Calculated properties

| Compound | Space group | Theory | G [GPa] | Young's modulus (Y) [GPa] |
|---|---|---|---|---|
| SrZnOTe | P63mc | r2SCAN meta-GGA | 27 | 69 |
| Cr3FeMn2O8 | R-3m, rhombohedral | r2SCAN+U | 65 | 173 |
| hafnium(IV) nitride | Pnma, orthorhombic | r2SCAN+rVV10 | 111 | 287 |
| Al6CuRu5 | P-3m1, trigonal | r2SCAN meta-GGA | 112 | 285 |
| gallium monoxide | Imm2, orthorhombic | r2SCAN meta-GGA | 44 | 110 |
| RuPt3 | P4/mmm | r2SCAN meta-GGA | 109 | 289 |
| La4ZrN5 | C2/m | r2SCAN meta-GGA | 78 | 195 |
| BiNa3O4 | P2/c, monoclinic | r2SCAN meta-GGA | 45 | 111 |